* lutetium monosilicide (Cmcm, no. 63), 0.2 at.% Lu-rich: RPBE + transition-state theory with r2SCAN vibrations (remark: the same calculation in r2SCAN missed its lab check on diffusion in compounds; a lower path may exist) local Arrhenius slope −k<sub>B</sub> ∂ln D/∂(1/T) at 300 °C for net-transport, non-tracer D of Lu along c 2.05 eV, log10 D_Lu (cm²/s) at 100 °C, ∥ c, net transport, not tracer -32.2, log10 D_Lu (cm²/s) at 300 °C, ∥ c, net transport, not tracer -22.4, log10 D_Lu (cm²/s) at 400 °C, ∥ c, net transport, not tracer -19.8